Computed values

With RPBE, we obtain for Si_Ni at the Σ5(210)[001] STGB in NiAl (CsCl structure) (1.36 solute atoms per nm²) (remark: not checked against measurements) a ΔE_seg, most stable site, referenced to the like site in bulk NiAl (negative for binding) of -1.18 eV.